When H2 adsorbed on amorphous HfO$_{2}$ (6.7 OH per nm²) that has undergone O-H* + WF$_{6}$ → O-WF$_{5}$* + HF (1.19 nm² of surface per supercell) is calculated with r2SCAN+rVV10 (remark: one patch of a glass that a learned potential made; the precursor's own reaction is doubtful), the shortest distance from the molecule's H to the surface's Hf is 2.74 Å and the net Bader charge of the adsorbed molecule is 0.00 e.